DFT results

Crystal  Space group  Case  Method  Remark  Result
Mg2HgZnTe4  Cm  -  MGGAC  -  hole conductivity effective mass (directional harmonic mean) 0.500 m0
Ba2CdGe2O7  P-421m  on the lattice of Ba2CuGe2O7  DFT (PBEsol)  doubtful  hole conductivity effective mass (directional harmonic mean) 2.766 m0
KHCl2  R-3m  -  BEEF-vdW  doubtful  hole conductivity effective mass (directional harmonic mean) 2.164 m0
AlGaS2Se  Cmc21  -0.8% (010) biaxial strain  PBEsol+D3(BJ)  -  hole conductivity effective mass (directional harmonic mean) 0.967 m0
Pb4Cd2O4BrCl3  P1  -1.5% (010) biaxial strain  r2SCAN+rVV10+SOC  -  hole conductivity effective mass (directional harmonic mean) 1.114 m0
C17H22O5S  P1  external pressure of 1.5 GPa  MGGAC  doubtful  hole conductivity effective mass (directional harmonic mean) 5.500 m0
C10H8Cl2CuI2N2  P-1  ε_[100] = +0.5%, uniaxial  optB88-vdW  -  hole conductivity effective mass (directional harmonic mean) 2.109 m0; maximum atom-resolved spin moment 0.475 μ_B
Ti2Si5C7  R3m  -1.5% (0001) biaxial strain  DFT (PBEsol)  -  hole conductivity effective mass (directional harmonic mean) 0.865 m0; strain-induced change in total energy 7.660 meV per atom; average in-plane stress (σ_xx + σ_yy)/2 (tensile > 0) -7.502 GPa
C16H11IO  P1  external pressure of 1 GPa  rVV10  -  hole conductivity effective mass (directional harmonic mean) 1.716 m0
Ag2AlBiO4  P2/m  -  optB86b-vdW  doubtful  hole conductivity effective mass (directional harmonic mean) 0.848 m0
CsMg3ZnPAs2  Pmm2  -1% (010) biaxial strain  DFT (PBEsol)  -  hole conductivity effective mass (directional harmonic mean) 0.375 m0; median of the optical transition energies 3.817 eV; strain-induced change in total energy 1.275 meV per atom; average in-plane stress (σ_xx + σ_yy)/2 (tensile > 0) -0.794 GPa
NiAs-type BaO  P63/mmc  -3% (10-10) biaxial strain, out-of-plane dimension fixed  r2SCAN+D4  doubtful  hole conductivity effective mass (directional harmonic mean) 0.909 m0
CaMg2Hg3O6  C2/m  -  v2-sregTM  -  hole conductivity effective mass (directional harmonic mean) 1.271 m0
HfSn2S6  C2/m  -  vdW-DF-cx  -  hole conductivity effective mass (directional harmonic mean) 0.670 m0
COS  R3m  +2% (10-10) biaxial strain, out-of-plane dimension fixed  r2SCAN+rVV10  doubtful  hole conductivity effective mass (directional harmonic mean) 3.503 m0
CdGa2O4  P-42m  -  DFT (r2SCAN)  doubtful  hole conductivity effective mass (directional harmonic mean) 0.849 m0